MACE-MPA-0 (machine-learned potential) gives AuRhTi4 in P4/mmm an atomic volume of 16 A^3/atom.